Relaxed structures from a DFT study of one Hf atom on free-standing monolayer 1T-HfSe2 with one Se vacancy in the upper face

They can include metastable forms and reference structures, such as a clean host or a free molecule. Learned potentials proposed many of the starting structures, and made any amorphous part.

A slab (Hf17Se31, net moment 2 μB), relaxed in r2SCAN+rVV10:
48
Lattice="15.019 0 0 -7.5095 13.0068 0 0 0 17" pbc="T T F"
Se -5.566 11.86 6.523
Se -0.083 2.177 6.868
Se 3.859 2.203 6.947
Se 7.511 8.529 6.945
Se 5.564 11.954 6.869
Se 11.135 2.217 6.987
Se -1.951 5.413 7.04
Se 1.875 5.404 7.02
Se -3.788 8.602 6.995
Se 3.748 8.648 7.02
Se -0.01 8.654 7.041
Se -1.853 11.951 6.996
Se 1.828 11.954 7.042
Se 7.499 2.194 7.082
Se 5.607 5.411 7.089
Se 9.339 5.378 7.081
Hf 1.853 0.954 8.153
Hf 7.593 10.891 8.156
Hf 12.988 1.148 8.332
Hf -3.855 10.875 8.354
Hf -0.003 4.315 8.525
Hf 3.755 10.817 8.528
Hf 5.58 1.091 8.568
Hf 3.721 4.298 8.608
Hf -1.902 7.605 8.584
Hf 1.865 7.572 8.606
Hf 5.631 7.602 8.607
Hf 9.334 7.594 8.566
Hf -0.045 10.819 8.584
Hf 9.303 1.059 8.652
Hf 7.476 4.331 8.698
Hf 11.224 4.387 8.652
Se 1.771 3.022 9.994
Se 5.76 9.927 9.997
Se 3.631 0 10.088
Se 11.363 0.01 10.071
Se 13.163 3.127 10.068
Se -0.021 6.462 10.119
Se -2.012 9.81 10.069
Se 1.883 9.759 10.12
Se 9.31 9.822 10.088
Se 5.562 3.213 10.198
Se 9.365 3.241 10.212
Se 3.742 6.488 10.155
Se 7.488 6.549 10.198
Se 11.252 6.519 10.17
Se -0.041 12.975 10.171
Hf -6.316 12.288 10.477

A slab (Hf17Se31, net moment 2 μB), relaxed in r2SCAN+rVV10:
48
Lattice="15.019 0 0 -7.5095 13.0068 0 0 0 17" pbc="T T F"
Se -0.002 2.251 6.524
Se 3.855 2.234 6.947
Se 11.159 2.234 6.946
Se -5.646 11.838 6.867
Se 5.642 11.838 6.868
Se -1.937 5.419 6.998
Se 1.933 5.419 6.998
Se 7.507 8.529 6.989
Se -3.78 8.603 7.043
Se 3.775 8.603 7.044
Se -0.002 8.663 7.044
Se -1.875 11.922 7.021
Se 1.871 11.922 7.021
Se 7.507 2.143 7.091
Se 5.669 5.391 7.085
Se 9.346 5.391 7.085
Hf 1.77 1.119 8.154
Hf 13.244 1.119 8.155
Hf 7.507 10.672 8.335
Hf -0.002 4.222 8.355
Hf -3.757 10.841 8.526
Hf 3.752 10.841 8.527
Hf 5.599 1.067 8.609
Hf 9.415 1.067 8.61
Hf 3.753 4.278 8.57
Hf 11.262 4.278 8.569
Hf -1.858 7.55 8.588
Hf 1.854 7.55 8.588
Hf -0.002 10.828 8.608
Hf 7.508 4.303 8.7
Hf 5.588 7.522 8.655
Hf 9.427 7.521 8.654
Se 3.519 0.016 9.996
Se 11.496 0.016 9.996
Se 1.833 3.138 10.088
Se 13.182 3.138 10.088
Se -0.002 6.351 10.072
Se -1.906 9.751 10.121
Se 1.902 9.751 10.121
Se 5.708 9.83 10.071
Se 9.307 9.83 10.071
Se 5.581 3.203 10.2
Se 9.434 3.203 10.2
Se -3.73 6.477 10.172
Se 3.725 6.477 10.173
Se 7.507 6.483 10.215
Se -0.002 12.996 10.156
Hf -0.002 1.377 10.476

A slab (Hf17Se31, net moment 2 μB), relaxed in r2SCAN+rVV10:
48
Lattice="15.019 0 0 -7.5095 13.0068 0 0 0 17" pbc="T T F"
Hf 7.508 10.754 6.338
Se 3.915 2.257 7.338
Se 11.1 2.256 7.338
Se -1.9 5.423 7.418
Se 1.896 5.422 7.418
Se 7.507 8.432 7.364
Se -0.002 8.669 7.419
Se -0.002 2.071 7.519
Se 7.507 2.189 7.496
Se 5.651 5.422 7.468
Se 9.363 5.422 7.468
Se -3.77 8.666 7.466
Se 3.766 8.666 7.466
Se -1.89 11.93 7.461
Se 1.886 11.93 7.461
Se -5.628 11.972 7.454
Se 5.624 11.971 7.453
Hf 2.148 1.336 8.815
Hf 12.867 1.335 8.815
Hf -0.002 4.382 8.958
Hf -1.856 7.566 8.981
Hf 1.851 7.566 8.981
Hf -0.002 10.841 8.981
Hf 5.705 1.081 9.059
Hf 9.31 1.082 9.059
Hf 3.816 4.446 9.054
Hf 7.507 4.352 9.104
Hf 11.2 4.446 9.054
Hf 9.454 7.55 9.108
Hf 5.56 7.551 9.109
Hf 7.506 10.49 9.054
Hf -3.66 10.758 9.066
Hf 3.656 10.759 9.066
Se 3.648 0.026 10.481
Se 11.367 0.026 10.481
Se 1.872 3.219 10.528
Se 13.143 3.219 10.528
Se 5.617 3.249 10.623
Se 9.398 3.249 10.623
Se -0.002 6.488 10.557
Se 7.508 6.514 10.606
Se -1.848 9.735 10.606
Se 1.845 9.735 10.606
Se -5.589 9.758 10.635
Se 5.584 9.757 10.636
Se -0.002 12.979 10.645
Se -3.706 6.519 10.662
Se 3.701 6.519 10.662

A slab (Hf17Se31), relaxed in r2SCAN+rVV10:
48
Lattice="15.019 0 0 -7.5095 13.0068 0 0 0 17" pbc="T T F"
Hf 0.001 4.314 6.394
Se -0.006 1.962 7.283
Se 3.91 2.276 7.277
Se 11.108 2.274 7.282
Se -1.995 5.502 7.347
Se 1.993 5.507 7.347
Se 7.508 8.478 7.307
Se 7.508 2.199 7.399
Se 5.653 5.421 7.423
Se 9.363 5.421 7.425
Se -3.769 8.66 7.419
Se -0.002 8.672 7.404
Se 3.766 8.661 7.42
Se -1.875 11.944 7.372
Se 1.872 11.944 7.373
Se -5.703 11.958 7.445
Se 5.698 11.958 7.448
Hf 2.193 1.211 8.733
Hf 12.821 1.21 8.74
Hf 7.507 10.511 8.722
Hf -3.739 10.829 8.931
Hf 3.735 10.83 8.934
Hf -0.001 10.852 8.935
Hf 5.714 1.069 8.981
Hf 9.301 1.069 8.983
Hf 3.854 4.341 9.04
Hf 7.508 4.33 9.044
Hf 11.161 4.34 9.043
Hf 5.583 7.52 9.033
Hf 9.432 7.521 9.034
Hf -1.85 7.68 9.01
Hf 1.846 7.68 9.01
Hf -0.003 4.336 9.136
Se 3.704 0.038 10.472
Se 11.308 0.037 10.477
Se 1.911 3.122 10.493
Se 13.102 3.124 10.497
Se 5.704 9.813 10.485
Se 9.311 9.814 10.483
Se 5.634 3.224 10.602
Se 9.38 3.224 10.606
Se -3.725 6.5 10.551
Se -0.002 6.546 10.568
Se 3.721 6.5 10.551
Se 7.507 6.509 10.583
Se -1.89 9.799 10.559
Se 1.884 9.799 10.559
Se -0.004 12.983 10.556

A slab (Hf17Se31, net moment 2 μB), relaxed in r2SCAN+rVV10:
48
Lattice="15.019 0 0 -7.5095 13.0068 0 0 0 17" pbc="T T F"
Hf 15.015 0.002 6.525
Se -0.001 2.431 7.099
Se -5.41 11.795 7.103
Se 5.404 11.792 7.099
Se 3.816 2.206 7.174
Se 11.2 2.205 7.172
Se 7.507 8.599 7.174
Se 7.507 2.174 7.313
Se 5.634 5.418 7.314
Se 9.38 5.418 7.313
Se -1.893 5.47 7.306
Se 1.889 5.469 7.306
Se -3.722 8.638 7.308
Se 3.718 8.636 7.306
Se -1.832 11.911 7.308
Se 1.826 11.911 7.306
Se -0.003 8.673 7.353
Hf 1.969 1.141 8.579
Hf 13.046 1.139 8.579
Hf 7.505 10.731 8.579
Hf 5.644 1.055 8.864
Hf 9.371 1.053 8.861
Hf 7.511 4.335 8.908
Hf 0 4.381 8.863
Hf 3.736 4.365 8.864
Hf 11.283 4.364 8.862
Hf -1.87 7.594 8.909
Hf 1.865 7.595 8.909
Hf 5.598 7.589 8.864
Hf 9.418 7.592 8.864
Hf -3.72 10.819 8.867
Hf -0.002 10.829 8.909
Hf 3.716 10.817 8.863
Se 3.637 0.05 10.331
Se 11.378 0.049 10.329
Se 1.858 3.131 10.331
Se 13.156 3.129 10.328
Se 5.727 9.832 10.331
Se 9.285 9.832 10.331
Se 7.508 0.02 10.438
Se 5.609 3.241 10.413
Se 9.406 3.24 10.412
Se 3.769 6.495 10.439
Se 7.508 6.529 10.413
Se 11.246 6.494 10.438
Se -0.002 6.486 10.474
Se -1.895 9.765 10.475
Se 1.891 9.765 10.474

A slab (Hf17Se31), relaxed in r2SCAN+rVV10:
48
Lattice="15.019 0 0 -7.5095 13.0068 0 0 0 17" pbc="T T F"
Se -0.027 2.49 6.191
Se 10.671 2.428 6.575
Se 1.963 5.543 6.753
Se -2.133 5.587 6.771
Se 7.389 2.335 6.93
Se 3.967 2.101 6.992
Se 5.643 5.549 7.041
Se 0.011 8.76 6.988
Se 9.176 5.547 7.091
Se 7.536 8.665 7.222
Se 3.859 8.794 7.186
Se 2.123 11.971 7.203
Se -3.863 8.84 7.257
Se -1.894 11.82 7.251
Se 6.014 12.053 7.487
Hf -0.122 4.488 7.96
Se -5.657 12.33 7.984
Hf 11.986 0.97 8.14
Hf 0.02 1.273 8.289
Hf 11.107 4.286 8.346
Hf 3.741 4.391 8.335
Hf -1.886 7.622 8.502
Hf 1.8 7.618 8.481
Hf 6.04 0.968 8.71
Hf 9.041 1.167 8.668
Hf 7.424 4.223 8.709
Hf 0.091 10.919 8.701
Hf 5.604 7.474 8.801
Hf 9.447 7.476 8.84
Hf 7.59 10.489 8.901
Hf 3.722 10.751 8.923
Hf -3.569 10.848 9.072
Hf 3.096 1.267 9.195
Se 13.161 2.893 9.472
Se 1.473 3.144 9.746
Se -0.025 6.32 9.906
Se 5.338 3.175 10.127
Se -3.643 6.342 10.136
Se 3.639 6.351 10.111
Se 9.395 3.334 10.157
Se 11.135 0.034 10.318
Se 7.458 6.444 10.321
Se -1.676 9.579 10.296
Se 1.906 9.574 10.278
Se 5.683 9.727 10.441
Se -5.56 9.646 10.472
Se 0.15 12.815 10.464
Se -3.19 12.767 10.809

A slab (Hf17Se31, net moment 2 μB), relaxed in r2SCAN+rVV10:
48
Lattice="15.019 0 0 -7.5095 13.0068 0 0 0 17" pbc="T T F"
Hf 11.208 0.014 6.428
Se 11.111 2.433 7.13
Se 3.923 2.264 7.226
Se 1.669 11.818 7.24
Se 5.792 11.885 7.241
Se 7.516 2.186 7.342
Se 7.52 8.509 7.254
Se 3.748 8.698 7.341
Se -1.887 5.442 7.37
Se 1.873 5.415 7.37
Se 5.643 5.431 7.377
Se 9.363 5.463 7.384
Se -3.762 8.659 7.419
Se -0.049 8.666 7.37
Se -1.903 11.916 7.38
Se -5.675 11.951 7.436
Se -0.038 2.05 7.46
Hf 12.78 1.184 8.693
Hf 2.174 1.251 8.652
Hf 7.533 10.523 8.708
Hf 9.437 1.028 8.838
Hf 3.751 10.992 8.831
Hf -0.033 4.346 8.906
Hf 3.784 4.434 8.938
Hf 5.576 7.585 8.933
Hf 1.852 7.662 8.883
Hf -3.725 10.833 8.947
Hf 5.777 1.055 8.956
Hf 7.552 4.319 8.994
Hf 11.252 4.327 8.975
Hf 9.451 7.497 9.018
Hf -1.868 7.575 8.969
Hf -0.007 10.831 8.997
Se 3.696 0.068 10.416
Se 1.888 3.172 10.401
Se 13.126 3.179 10.429
Se 5.671 9.83 10.392
Se 7.547 0.004 10.52
Se 11.307 0.027 10.527
Se 5.617 3.247 10.477
Se 9.374 3.208 10.485
Se 0.022 6.48 10.482
Se 3.737 6.532 10.502
Se 7.477 6.514 10.497
Se -1.901 9.756 10.538
Se 1.924 9.769 10.458
Se 9.306 9.789 10.456
Se -3.738 6.486 10.572

A slab (Hf17Se31), relaxed in r2SCAN+rVV10:
48
Lattice="15.019 0 0 -7.5095 13.0068 0 0 0 17" pbc="T T F"
Se 3.848 8.212 6.5
Se 1.523 12.238 6.5
Se 0.014 8.683 6.734
Se 3.841 2.22 6.83
Se 1.886 5.253 6.832
Se -2.02 12.017 6.832
Se 7.471 2.232 6.895
Se 11.199 2.198 6.897
Se -1.853 5.377 6.855
Se 5.667 5.358 6.895
Se 9.366 5.409 6.885
Se 7.501 8.602 6.895
Se -3.782 8.717 6.855
Se -0.076 1.992 7.153
Hf 3.236 10.543 7.199
Se -5.825 11.95 7.154
Se 5.496 11.846 7.495
Hf 1.874 7.424 8.211
Hf -0.146 10.923 8.212
Hf -1.855 7.602 8.324
Hf 2.162 1.251 8.403
Hf 5.664 1.159 8.544
Hf 9.25 1.232 8.493
Hf 3.833 4.329 8.543
Hf 7.517 4.341 8.515
Hf 0.002 4.357 8.491
Hf 11.249 4.481 8.468
Hf 5.69 7.397 8.492
Hf 9.504 7.505 8.467
Hf -3.737 10.833 8.491
Hf 12.863 1.382 8.569
Hf 7.625 10.451 8.569
Se 2.106 9.889 9.496
Hf 4.325 11.172 9.78
Se 0.065 6.596 9.934
Se -1.768 9.77 9.934
Se 3.694 6.579 9.982
Se 0.033 12.92 9.983
Se 3.741 0.011 10.066
Se 1.879 3.239 10.066
Se 5.657 3.268 10.124
Se 9.389 3.319 10.068
Se -1.877 3.401 10.113
Se 7.566 6.476 10.067
Se -3.661 6.56 10.064
Se -5.506 9.684 10.113
Se 11.246 0.49 10.5
Se 6.044 9.499 10.499

A slab (Hf17Se31), relaxed in r2SCAN+rVV10:
48
Lattice="15.019 0 0 -7.5095 13.0068 0 0 0 17" pbc="T T F"
Se 5.618 11.091 6.132
Se 3.784 8.291 6.796
Se 7.566 8.467 6.838
Se -5.609 12.04 6.808
Se 7.529 2.276 6.927
Se -3.712 8.662 6.921
Se 0.047 8.674 6.95
Se -1.805 11.997 6.869
Se 2.105 11.993 6.9
Se 3.732 2.217 6.959
Se 5.682 5.287 7.057
Se 9.425 5.483 7.12
Se 1.739 5.279 7.221
Se 11.359 2.431 7.259
Se -1.74 5.383 7.255
Hf 4.658 12.998 7.45
Hf 7.387 10.785 8.036
Hf 3.757 10.358 8.374
Hf -3.734 10.864 8.352
Hf 0.089 10.912 8.404
Hf 2.115 1.045 8.512
Hf 5.737 1.104 8.481
Hf 9.243 1.129 8.527
Hf 5.696 7.462 8.533
Hf 1.969 7.581 8.543
Hf 9.373 7.714 8.605
Hf -1.83 7.796 8.569
Hf 3.795 4.344 8.676
Hf 7.58 4.307 8.67
Hf 11.269 4.749 8.791
Se 14.414 0.561 8.86
Hf -0.021 4.701 9.108
Hf 12.298 1.94 9.69
Se 5.76 9.802 9.897
Se -5.763 10.008 9.883
Se 1.83 9.744 10.039
Se -1.849 9.938 10.016
Se 3.644 12.699 9.951
Se 1.816 3.088 10.122
Se -3.732 12.986 10.057
Se -0.029 12.984 10.097
Se 5.682 3.202 10.164
Se 9.609 3.169 10.235
Se 3.813 6.494 10.179
Se 7.565 6.53 10.179
Se -3.729 6.865 10.256
Se 0.056 6.854 10.356
Se -1.852 3.982 10.868

A slab (Hf17Se31), relaxed in r2SCAN+rVV10:
48
Lattice="15.019 0 0 -7.5095 13.0068 0 0 0 17" pbc="T T F"
Se 5.679 11.207 6.14
Se 7.569 8.327 6.648
Se 3.785 8.324 6.746
Se -3.691 8.692 6.819
Se 0.053 8.652 6.814
Se -1.82 11.973 6.838
Se 2.127 12.016 6.778
Se 3.767 2.2 6.933
Se 7.478 2.198 6.917
Se -5.689 12.088 6.871
Se 5.665 5.244 6.986
Se 9.338 5.434 6.961
Se 11.148 2.506 7.057
Se 1.746 5.176 7.11
Se -1.743 5.386 7.105
Hf 12.242 0.222 7.306
Hf 7.49 10.479 7.893
Se -0.619 1.604 8.129
Hf 3.774 10.438 8.231
Hf -3.718 10.837 8.323
Hf 0.075 10.855 8.347
Hf 5.67 7.397 8.431
Hf 1.868 7.468 8.389
Hf 9.251 1.04 8.465
Hf 2.099 1.133 8.473
Hf 5.729 1.065 8.509
Hf 9.493 7.597 8.454
Hf -1.816 7.716 8.469
Hf 3.77 4.319 8.644
Hf 7.597 4.296 8.604
Hf 11.268 4.818 8.625
Hf -0.127 4.383 8.957
Hf 12.171 2.175 9.546
Se 5.782 9.792 9.759
Se 9.255 9.901 9.781
Se 3.841 12.747 9.768
Se 1.915 9.693 9.887
Se -1.829 9.898 9.948
Se 7.559 6.516 10.046
Se -3.789 12.972 10.026
Se 5.704 3.186 10.122
Se 9.61 3.181 10.113
Se 3.791 6.521 10.08
Se 0 12.927 10.066
Se 1.901 3.142 10.188
Se 0.06 6.709 10.15
Se -3.721 6.894 10.208
Se -1.899 4.09 10.86

A slab (Hf17Se31, net moment 2 μB), relaxed in r2SCAN+rVV10:
48
Lattice="15.019 0 0 -7.5095 13.0068 0 0 0 17" pbc="T T F"
Se 5.556 11.86 6.523
Se 0.075 2.176 6.867
Se 11.151 2.204 6.945
Se 7.5 8.53 6.946
Se -5.572 11.955 6.868
Se 3.878 2.219 6.985
Se -1.882 5.403 7.018
Se 1.942 5.413 7.039
Se -3.755 8.648 7.018
Se 3.781 8.603 6.995
Se 0.003 8.654 7.04
Se -1.834 11.954 7.04
Se 1.846 11.951 6.996
Se 7.513 2.193 7.08
Se 5.673 5.38 7.081
Se 9.405 5.411 7.088
Hf 13.157 0.955 8.152
Hf 7.418 10.892 8.156
Hf 2.024 1.149 8.331
Hf 3.848 10.874 8.355
Hf -0.004 4.313 8.524
Hf -3.762 10.817 8.525
Hf 9.431 1.091 8.566
Hf 11.29 4.298 8.607
Hf -1.872 7.572 8.604
Hf 1.895 7.603 8.583
Hf 5.677 7.594 8.567
Hf 9.381 7.602 8.607
Hf 0.038 10.819 8.583
Hf 5.707 1.06 8.65
Hf 7.534 4.331 8.696
Hf 3.787 4.387 8.651
Se 13.24 3.021 9.993
Se 9.254 9.926 9.995
Se 3.649 0.009 10.069
Se 11.379 0 10.087
Se 1.848 3.127 10.068
Se 0.013 6.462 10.118
Se -1.891 9.759 10.118
Se 2.003 9.81 10.069
Se 5.703 9.824 10.089
Se 5.647 3.241 10.211
Se 9.449 3.213 10.196
Se 3.76 6.52 10.17
Se 7.523 6.549 10.197
Se 11.27 6.488 10.154
Se 0.033 12.975 10.169
Hf 6.308 12.293 10.477

A slab (Hf17Se31, net moment 2 μB), relaxed in r2SCAN+rVV10:
48
Lattice="15.019 0 0 -7.5095 13.0068 0 0 0 17" pbc="T T F"
Se 3.995 2.321 6.787
Se 11.02 2.319 6.789
Se -5.579 11.79 6.79
Se 5.574 11.793 6.79
Se -1.853 11.948 6.949
Se 1.848 11.948 6.948
Se 7.508 2.216 6.984
Se -1.847 5.43 7.018
Se 1.842 5.431 7.017
Se 5.666 5.491 7.018
Se 9.35 5.491 7.02
Se -3.758 8.597 7.004
Se -0.002 8.637 7.007
Se 3.754 8.598 7.004
Se 7.508 8.663 7.006
Se -0.002 2.103 7.277
Hf 2.22 0.984 8.079
Hf 12.795 0.986 8.083
Hf 7.506 10.851 8.422
Hf 5.704 1.123 8.546
Hf 9.311 1.125 8.547
Hf 3.776 4.334 8.515
Hf 11.241 4.332 8.517
Hf -3.699 10.8 8.46
Hf 0 10.821 8.486
Hf 3.695 10.803 8.459
Hf 7.507 4.394 8.603
Hf -0.002 4.455 8.635
Hf -1.901 7.579 8.587
Hf 1.896 7.579 8.586
Hf 5.625 7.592 8.627
Hf 9.388 7.59 8.627
Hf 0.002 1.393 9.975
Se 1.964 3.092 10.023
Se 13.055 3.09 10.023
Se -5.671 9.896 10.05
Se -3.827 13.004 9.987
Se 3.823 13.004 9.99
Se 5.63 3.254 10.117
Se 9.385 3.254 10.118
Se -1.878 9.789 10.085
Se 1.874 9.79 10.086
Se 5.665 9.895 10.05
Se -0.003 12.999 10.117
Se -0.001 6.498 10.213
Se 3.753 6.503 10.161
Se 7.507 6.519 10.185
Se 11.262 6.502 10.162

A slab (Hf17Se31), relaxed in r2SCAN+rVV10:
48
Lattice="15.019 0 0 -7.5095 13.0068 0 0 0 17" pbc="T T F"
Se 0.689 2.551 6.098
Se 3.983 2.199 6.79
Se 2.162 5.554 6.774
Se -5.695 11.775 6.756
Se -3.797 8.48 6.889
Se 7.445 8.569 6.923
Se -1.845 11.826 6.919
Se -1.906 5.111 7.012
Se 9.335 5.23 6.98
Se 5.73 5.412 7.042
Se -0.028 8.581 6.998
Se 7.504 2.058 7.141
Se 3.733 8.81 7.229
Se 1.914 11.802 7.334
Se 11.098 1.83 7.4
Hf -1.414 2.45 7.461
Hf 1.924 1.164 7.968
Hf -3.771 10.751 8.338
Hf 0.398 4.526 8.376
Hf 7.677 10.572 8.443
Hf 3.842 4.311 8.51
Hf -1.908 7.427 8.468
Hf 9.384 7.426 8.5
Hf 5.539 0.985 8.577
Hf 1.88 7.445 8.578
Hf -0.182 10.67 8.617
Hf 7.479 4.242 8.693
Hf 11.074 4.313 8.659
Hf 5.61 7.513 8.656
Se 14.371 0.175 8.796
Hf 9.038 0.892 8.924
Hf 3.358 10.593 9.128
Hf 12.175 1.115 9.694
Se -4.049 12.951 9.843
Se 1.889 3.049 9.859
Se -1.722 3.347 10.042
Se -2.072 9.601 10.046
Se 9.393 9.694 10.039
Se -0.052 6.457 10.091
Se 11.213 6.472 10.134
Se 5.727 9.894 10.059
Se 5.565 3.15 10.168
Se 3.773 6.408 10.179
Se 7.514 6.47 10.171
Se 9.348 3.175 10.339
Se -0.354 12.781 10.308
Se 1.551 9.467 10.408
Se 3.093 12.604 10.902

A slab (Hf17Se31, net moment 2 μB), relaxed in r2SCAN+rVV10:
48
Lattice="15.019 0 0 -7.5095 13.0068 0 0 0 17" pbc="T T F"
Se 0.073 2.276 6.791
Se 11 2.297 6.787
Se 7.487 8.382 6.788
Se -5.503 11.936 6.792
Se -1.924 5.426 6.947
Se -3.774 8.632 6.947
Se 3.75 2.167 7.006
Se 7.418 2.158 7.017
Se 5.576 5.349 7.017
Se 9.333 5.39 6.981
Se 1.929 5.451 7.003
Se 0.018 8.684 7.006
Se 3.718 8.69 7.016
Se 1.873 11.885 7.017
Se -1.826 11.956 7.004
Se 5.677 11.951 7.278
Hf 13.042 1.428 8.082
Hf 7.757 10.585 8.082
Hf 1.857 1.075 8.422
Hf 9.366 1.099 8.515
Hf -0.009 4.401 8.459
Hf 11.18 4.376 8.546
Hf 9.377 7.498 8.545
Hf -1.874 7.592 8.484
Hf 5.632 7.565 8.515
Hf -3.704 10.803 8.461
Hf 5.62 1.074 8.626
Hf 3.737 4.333 8.626
Hf 7.447 4.303 8.601
Hf 1.882 7.57 8.585
Hf 3.641 10.775 8.635
Hf -0.014 10.857 8.586
Se 11.346 0.15 10.025
Se 1.762 3.147 10.049
Se 13.166 3.189 9.988
Se 5.801 9.754 10.025
Se 9.343 9.81 9.989
Hf 6.288 12.304 9.975
Se -3.906 12.964 10.05
Se 9.373 3.246 10.116
Se -0.042 6.483 10.085
Se 7.496 6.497 10.116
Se 11.26 6.503 10.115
Se -1.917 9.732 10.086
Se 5.607 3.24 10.184
Se 3.744 6.5 10.16
Se 1.871 9.754 10.213
Se -0.01 13.003 10.161

A slab (Hf17Se31, net moment 2 μB), relaxed in r2SCAN+rVV10:
48
Lattice="15.019 0 0 -7.5095 13.0068 0 0 0 17" pbc="T T F"
Hf 1.957 9.812 6.664
Se 3.969 2.303 6.899
Se 1.951 5.337 6.899
Se 4.059 8.525 6.949
Se -1.922 12.045 6.898
Se 5.816 12.04 6.911
Se 1.891 12.275 6.948
Se 0.038 2.131 7.026
Se 11.126 2.376 6.956
Se 7.611 8.464 6.957
Se -0.183 8.577 6.953
Se -5.654 11.991 7.026
Se 7.562 2.3 7.114
Se 5.763 5.416 7.115
Se 9.417 5.448 7.142
Se -1.911 5.457 7.087
Se -3.749 8.64 7.087
Hf 2.198 1.28 8.311
Hf 12.928 1.348 8.319
Hf 7.623 10.539 8.321
Hf 0.013 4.356 8.546
Hf 1.924 7.33 8.5
Hf -3.74 10.856 8.546
Hf -0.21 11.025 8.5
Hf 4.093 11.042 8.522
Hf 5.729 1.192 8.66
Hf 9.351 1.216 8.702
Hf 3.887 4.383 8.66
Hf 11.275 4.45 8.736
Hf 5.72 7.507 8.703
Hf -1.864 7.606 8.683
Hf 9.483 7.556 8.736
Hf 7.561 4.376 8.793
Se 1.955 9.812 9.452
Se 3.693 0.079 10.057
Se 11.448 0.101 10.095
Se -1.795 3.182 10.131
Se 1.905 3.175 10.058
Se -5.66 9.878 10.132
Se 5.803 9.88 10.098
Se 7.521 0.02 10.211
Se 0.076 6.466 10.159
Se 3.768 6.521 10.212
Se -1.881 9.856 10.159
Se 5.645 3.27 10.304
Se 9.455 3.292 10.329
Se -3.698 6.547 10.336
Se 7.569 6.558 10.329

A slab (Hf17Se31, net moment 2 μB), relaxed in r2SCAN+rVV10:
48
Lattice="15.019 0 0 -7.5095 13.0068 0 0 0 17" pbc="T T F"
Se 7.496 8.285 6.391
Se 5.637 11.763 6.451
Se 3.744 8.455 6.626
Se -3.66 8.621 6.611
Se 1.883 11.932 6.577
Se -5.525 12.062 6.584
Se 7.45 2.18 6.72
Se 9.301 5.346 6.653
Se 0.034 8.601 6.703
Se -1.825 11.975 6.652
Se 3.714 2.211 6.83
Se 5.59 5.278 6.834
Se 11.215 2.345 6.858
Se 1.76 5.226 6.981
Se -1.749 5.361 6.956
Hf 7.803 10.43 7.68
Se -0.48 1.8 7.951
Hf 3.637 10.621 8.009
Hf -3.689 10.788 8.115
Hf 9.296 1.045 8.151
Hf 5.712 7.532 8.222
Hf 9.459 7.502 8.168
Hf -0.006 10.772 8.174
Hf 5.692 1.071 8.347
Hf 1.879 7.493 8.303
Hf -1.874 7.618 8.311
Hf 2.069 1.069 8.361
Hf 7.549 4.347 8.378
Hf 11.161 4.703 8.393
Hf 3.78 4.353 8.541
Hf -0.074 4.417 8.827
Hf 6.101 12.501 8.77
Hf 12.232 2.114 9.194
Se 5.813 9.892 9.529
Se -5.665 9.819 9.625
Se 7.563 6.529 9.837
Se -1.856 9.846 9.791
Se 1.934 9.76 9.773
Se 3.672 12.797 9.798
Se 0.037 12.956 9.812
Se 9.515 3.141 9.89
Se 3.828 6.581 9.917
Se -3.764 12.908 9.866
Se 5.722 3.183 9.967
Se 0.042 6.724 10.038
Se -3.784 6.808 9.97
Se 1.963 3.142 10.073
Se -1.984 4.025 10.609

A slab (Hf17Se31, net moment 2 μB), relaxed in r2SCAN+rVV10:
48
Lattice="15.019 0 0 -7.5095 13.0068 0 0 0 17" pbc="T T F"
Se 11.075 2.032 6.136
Se 5.694 11.029 6.132
Se 1.83 11.675 6.62
Se 7.499 2.253 6.837
Se 7.647 8.186 6.829
Hf 12.857 0.38 6.891
Se 3.732 8.25 6.88
Se -1.873 11.894 6.887
Se 3.833 2.264 6.962
Se -5.676 12.03 6.983
Se 5.698 5.273 7.119
Se -0.047 8.458 7.101
Se -3.662 8.588 7.152
Se 1.715 5.235 7.365
Se 9.727 5.361 7.529
Se -0.307 1.927 7.719
Se -2.029 5.206 7.748
Hf 9.32 0.872 8.027
Hf 7.533 10.386 7.997
Hf 3.82 10.556 8.097
Hf 0.052 10.768 8.401
Hf 5.777 1.023 8.473
Hf 2.206 1.146 8.489
Hf 12.158 2.628 8.494
Hf -3.727 10.86 8.497
Hf 5.673 7.43 8.637
Hf 7.583 4.306 8.673
Hf 1.95 7.531 8.694
Hf 3.827 4.321 8.787
Hf 9.405 7.666 8.812
Hf -1.861 7.732 8.871
Se 11.746 0.049 9.208
Hf 0.035 4.506 9.284
Hf 11.224 4.989 9.759
Se 5.721 9.839 9.792
Se 9.697 2.844 9.898
Se 2.048 9.856 9.945
Se 0.229 12.964 9.917
Se 9.206 10.017 9.99
Se 3.838 0.006 10.097
Se 5.786 3.109 10.198
Se -1.793 9.969 10.165
Se 1.989 3.041 10.318
Se 7.522 6.403 10.297
Se 3.853 6.472 10.315
Se 0.113 6.714 10.538
Se -3.816 7.25 10.809
Se -1.892 3.533 10.868
